orthorhombic Pt3Zn5V [Imm2]
functional: DFT-PBEsol
remark: doubtful: the cell and its end members may not have kept one structure
mixing energy relative to VZn8 and VPt8 in the I4/mmm structure: -290.9 meV atom⁻¹

orthorhombic Pt5Zn3V [Imm2]
functional: vdW-DF2
remark: doubtful: it includes the strain energy of another functional's geometry
mixing energy relative to VZn8 and VPt8 in the I4/mmm structure: -253.8 meV atom⁻¹